{"formula": "α-cristobalite SiO2(101) with 4.9 single silanols per nm²", "case": "C atom (in C3H7Cl3MoO; bonded to H, O and 2 C) of the adsorbed product of the step O-MoCl4* + iPrOH → O-MoCl3(OiPr)* + HCl (earlier: MoCl5 binds at O-H and loses Cl as HCl), coverage 0.61 per nm²", "xc": "r2SCAN+rVV10", "remark": "the product may have lower forms", "d_C-H [Å]": 1.10, "d_C-O [Å]": 1.43, "shortest C–C bond [Å]": 1.51, "max. C-C bond distance [Å]": 1.52, "height h above the top non-H atom of the adsorbate-free slab [Å]": 2.7}
{"formula": "hydroxylated α-Al2O3(0001) surface with 15.3 bridging OH groups per nm²", "case": "C atom (in C4H10Ga; bonded to 3 H and C; one of 2 alike) of the adsorbed product of the step O-H* + GaEt3 → O-GaEt2* + C2H6, at a coverage of 0.73/nm²", "xc": "r2SCAN on r2SCAN+rVV10 geometries", "remark": "the product may have lower forms", "net Bader charge of the carbon atom in the ground state [e]": -0.01, "QTAIM charge of C in the presence of the core hole, including the hole's charge [e]": -1.07, "increase in the adsorbate's Bader electron population with the core hole (an overestimate of the charge transfer)": 0.10}
{"formula": "(0001) face of beta-Si3N4 bearing 6.0 fluorine atoms and 6.0 NH per square nanometer", "case": "ligand transfer F* + SiCl4 → Cl* + SiFCl3, which hands Cl to a top Si atom (originally bonded to 3 N and 1 F), surface unit cell of 1.50 nm²", "xc": "rev-vdW-DF2//r2SCAN+rVV10", "remark": "not checked against measurements", "pre-reaction adsorption energy, negative for a bound state [eV]": -0.32, "energy of the separated products relative to the separated reactants [eV]": 0.11, "reaction energy from the separated reactants to the adsorbed products, before desorption [eV]": -0.22, "desorption energy of the product molecule [eV]": 0.33}
{"formula": "step SiCH3* + H* → CH4* + Si* on the (110) facet of Mo", "xc": "optB88-vdW//rev-vdW-DF2", "remark": "the same calculation in rev-vdW-DF2 missed its lab check; only an estimate, as no saddle converged", "activation energy Ea (reference: reactants adsorbed separately) [eV]": 1.62}
{"formula": "rutile TiO2 with 1 Zr for Ti in 8 formula units", "case": "(110) film clamped to the lattice of SnO2, space group Cm, the ideal rutile cell's axes a ≤ b", "xc": "LDA", "remark": "not checked against measurements; functionals give different space groups; for one orientation of the dopants; undoped rutile TiO2 comes out much too soft; includes local shifts around the defects", "avg. Ti polar shift ∥ a [Å]": 0.015, "mean Ti polar displacement along the b axis [Å]": 0.015, "mean Ti polar displacement ⟨uc⟩ [Å]": 0.155}
{"formula": "Ge-Ge bond cleavage by NH3 in the germanium cluster model GeH2(GeH3)-GeH3 in water", "case": "reactants plus 3 explicit H2O, etchant conc. 1 M, direct non-adduct route", "xc": "PBE0-D3(BJ)/SMD//B3LYP-D4", "remark": "this method missed its lab check; ωB97M-V's barriers for Ge and SiGe are far above those from measured etch rates", "free energy of activation ΔG_act (25 °C, max. rise from reactants or any prior minimum) [kJ/mol]": 152.9, "common logarithm of the transition-state theory (TST) rate per bond per second in 1 molar etchant at 25 °C": -14.0}
{"formula": "amorphous indium gallium zinc oxide with an atomic ratio of In:Ga:Zn = 3:1:2", "case": "In atom (with a share of the trapped electrons; neighbours O at 2.13, 2.16, 2.23 and 2.34 Å; nearest metal Ga at 2.55 Å; 1.88 Å from the defect) at an O vacancy (charge 0; the missing O was bonded to 1 In, 1 Ga and 2 Zn; nearest metals Ga at 1.7 Å, In at 1.9 Å, Zn at 2.4 Å, Zn at 2.9 Å and Zn at 2.9 Å)", "xc": "r2SCAN", "remark": "not checked against measurements; a learned potential made the glass; includes a lasting rearrangement of the glass; with the core hole its sign may differ", "In 1s binding energy shift without final-state effects, relative to the In average in the defect-free film [eV]": 0.45, "In 1s binding energy shift in the initial-state approximation, relative to the same atom without the defect [eV]": 0.30}
{"formula": "clean Ru(0001) surface", "case": "full inhibitor layer of thiophene (bound by thiophene → C4H4S*), in-plane cell area 1.57 nm², areal density of 2.5 molecules/nm²", "xc": "r2SCAN+rVV10", "remark": "a denser layer of further products may form", "diameter of the largest hole left once the weakest-bound molecule is removed [Å]": 3.6, "fractional surface coverage by the molecules' van der Waals spheres": 0.80, "largest gap diameter [Å]": 3.0, "⟨z_top⟩ of the adsorbed molecules relative to the surface [Å]": 2.9}
{"formula": "Ge(100)-(2×1), with one H on each dimer atom", "case": "C atom (in C9H24HfN3; bonded to 2 H, N and C; one of 3 alike) of the adsorbed product of the step Ge-H* + Hf(NEtMe)4 → Ge-Hf(NEtMe)3* + HNEtMe, coverage 0.78 per nm²", "xc": "PBEsol ΔSCF on r2SCAN+rVV10 geometries", "remark": "its lab check passed, but had no case like this; the product may have lower forms", "binding energy Eb of the carbon 1s level with respect to the vacuum level of the surface without adsorbates (calibrated to one measured line) [eV]": 290.61}
{"formula": "a free-standing (101) film of 5 cation layers cut from non-polar orthorhombic (Pbcn) Hf0.5Zr0.5O2", "case": "indexed on a 4.9 × 5.7 × 5.2 Å cell, Hf and Zr in alternate planes, bare", "xc": "one-shot HSE06 on r2SCAN+rVV10 orbitals and geometries", "remark": "this method missed its lab check; it may have no barrier to the lower form; only metastable; the k-mesh can miss a band edge", "bulk-referenced ionization potential on the side with the higher vacuum level [eV]": 7.67, "bulk-based ionization potential (IP) of the surface with lower E_vac [eV]": 7.29}
{"formula": "zinc-blende gallium arsenide", "case": "Cu_Ga, most stable geometry for each charge state", "xc": "r2SCAN", "charge-state transition level (-1/0) referenced to the VBM [eV]": 0.13, "pressure derivative of the (0/-1) level position above the valence-band maximum [meV/GPa]": 0, "rate of change with pressure of EC − ET for the (0/-1) level [meV/GPa]": 111, "experimental value": "GaAs (F-43m): defect level above the valence band = 0.156 eV (for Cu, Cu-related acceptor)"}
{"formula": "bare NiAl(110)", "case": "Ti atom (bonded to 4 F, and to Ni of the surface) of intact adsorbed TiF4, coverage 1.08 per nm²", "xc": "PBEsol ΔSCF on r2SCAN+rVV10 geometries", "remark": "not checked against measurements; less sure for a transition metal in a compound", "shift in Ti 2p3/2 core ionisation energy (binding energy plus adsorbate-free surface work function) relative to titanium attached to 4 F in TiF4 gas [eV]": -6.47}
{"formula": "gaseous cyclo[CH2CHCHCH2CHCHCHCH]", "xc": "PBE0-D3(BJ)", "smallest C-H internuclear separation [Å]": 1.090, "longest C–H bond distance [Å]": 1.10, "d_min(C-C) [Å]": 1.330, "maximum C-C bond length [Å]": 1.51}
{"formula": "dissociation of gaseous C2H3 into CH2 and CH", "case": "parent molecule: vinyl radical", "xc": "B2GP-PLYP-D3(BJ)//ωB97X-D3(BJ)", "remark": "not checked against measurements", "bond cleavage energy at 0 K [eV]": 7.01}
{"formula": "polar orthorhombic (Pca21) Hf0.5Zr0.5O2 with Ni on 9.38% of the cation sites and compensating vacancies on 4.69% of the O sites", "case": "no applied stress, random alloy modelled by one Zr15Hf14Ni3O61 SQS, single-domain, axis convention: 1 the longest axis, 3 parallel to P on the fluorite-referenced branch", "xc": "HSE06", "remark": "not checked against measurements", "second-order elastic constant C11 [GPa]": 320, "second-order elastic constant C22 [GPa]": 358, "second-order elastic constant C33 [GPa]": 360, "second-order elastic constant C23 [GPa]": 116, "second-order elastic constant C13 [GPa]": 97, "second-order elastic constant C12 [GPa]": 124}
{"formula": "hafnon (hafnium silicate)", "case": "P_O", "xc": "HSE06", "closest phosphorus–silicon distance, charge state 0 [Å]": 2.03, "P dopant offset from the lattice site at q = 0 [Å]": 0.13, "closest phosphorus–silicon distance, charge state -1 [Å]": 1.99, "P dopant offset from the lattice site at q = -1 [Å]": 0.47}
{"formula": "SO2(OH)⁻ + H dissociation channel of gas-phase SO(OH)2⁻ (a loose complex of fragments)", "case": "parent molecule: sulfurous acid", "xc": "ωB97M-V//ωB97X-D3(BJ)", "remark": "not checked against measurements", "D(0 K) [eV]": 2.39}
{"formula": "polar orthorhombic (Pca21) HfO2 with La on 6.25% of the cation sites and compensating vacancies on 1.56% of the O sites", "case": "(001) thin film under -3% biaxial strain, one quasirandom Hf30La2O63 supercell", "xc": "r2SCAN", "remark": "not checked against measurements", "a lattice parameter [Å]": 5.123, "lattice constant b [Å]": 4.905, "c lattice parameter [Å]": 5.215}
{"formula": "anatase TiO2 with 1 Sr for Ti and 2 interstitial H in 8 formula units", "case": "lowest arrangement found, stress-free, space group P2, the ideal anatase cell's axes a ≤ b, single domain at 0 K and fixed strain", "xc": "PBEsol", "remark": "the same calculation in r2SCAN+rVV10 missed its lab check", "avg. static dielectric constant κ": 32.9, "a-axis static dielectric constant": 36.8, "static permittivity εb": 36.8, "static dielectric constant along c": 25.0}
{"formula": "monoclinic HfO2(-111) hydroxylated to 2.3 bridged and 2.3 terminal OH groups/nm²", "case": "C atom (in C8H21HfN2O; bonded to 2 H, N and C; one of 4 alike) of the adsorbed product of the step O-Hf(NEt2)3* + H2O → O-Hf(NEt2)2(OH)* + HNEt2 (earlier: Hf(NEt2)4 binds at O-H and loses NEt2 as HNEt2), at a coverage of 0.76/nm²", "xc": "r2SCAN ΔSCF on r2SCAN+rVV10 geometries", "remark": "not checked against measurements; the product may have lower forms", "core-level C 1s binding-energy shift (relative to C bonded to 2 H, N and C in gaseous Hf(NEt2)4) [eV]": 0.11, "initial-state part of the C 1s shift (relative to C bonded to 2 H, N and C in gaseous Hf(NEt2)4) [eV]": 0.67, "final-state (screening) part of the C 1s shift (relative to C bonded to 2 H, N and C in gaseous Hf(NEt2)4) [eV]": -0.56}
{"formula": "amorphous indium-gallium oxide (1:1 In:Ga)", "case": "In atom (neighbours O at 2.07, 2.12, 2.15, 2.20 and 2.34 Å; nearest metal Ga at 2.93 Å; 2.23 Å from the defect) at an O vacancy (charge +1; the missing O was bonded to 3 In and 1 Ga; nearest metals In at 2.1 Å, In at 2.2 Å, In at 2.5 Å, Ga at 3.2 Å and Ga at 3.2 Å)", "xc": "r2SCAN", "remark": "a learned potential made the glass; this form is never the stable one in HSE06", "s-channel spin population in the atom's projector augmented-wave sphere [electrons]": 0.027, "p spin population ρp inside the atom's PAW sphere [electrons]": 0.021, "local d spin magnetization in the PAW sphere [electrons]": 0.007}
{"formula": "AbA BcB AbA BcB polytype of 4-layer WSe2", "case": "anion positions in capital letters, lowest atomic plane first", "xc": "r2SCAN+rVV10", "remark": "not checked against measurements", "layer 1 contribution to the CBM (layers counted from the bottom) [%]": 15, "layer 2 contribution to the CBM (layers counted from the bottom) [%]": 30, "layer 3 contribution to the CBM (layers counted from the bottom) [%]": 41, "layer 4 contribution to the CBM (layers counted from the bottom) [%]": 14}
{"formula": "reaction Sc(N(CH3)2)* + H* → Sc* + HN(CH3)2* on Al/Sc-terminated Al3Sc(111)", "xc": "harmonic transition-state theory on optB88-vdW//rev-vdW-DF2", "remark": "the same calculation in rev-vdW-DF2 missed its lab check on barriers; the saddle is only one stage's, and another may be higher; DFT didn't follow the whole path", "log10 of the forward reaction rate per site in s⁻¹ at unit coverages and 200 °C": 0.3, "log10 of the forward reaction rate per site in s⁻¹ at unit coverages and 300 °C": 2.7, "log10 of the forward reaction rate per site in s⁻¹ at unit coverages and 400 °C": 4.5, "lg(k_rev/s⁻¹) at 300 °C, site-normalised, unit coverages": 12.7}
{"formula": "reaction AlH(CH3)2* → Al(CH3)2* + H* on Al-terminated θ-CuAl2(001) precovered with 15.7 Al per nm²", "case": "1.46 nm² surface supercell", "xc": "rev-vdW-DF2", "remark": "this method missed its lab check on clean surfaces' barriers; the surface itself rearranges", "transition-state energy relative to the adsorbed reactant [eV]": 0.34, "reverse activation barrier from the separately adsorbed products [eV]": 0.16, "transition-state energy referenced to the vapor-phase reactant [eV]": -1.05, "ΔETS relative to the clean surface (gas-phase reference for both) [eV]": 0.04}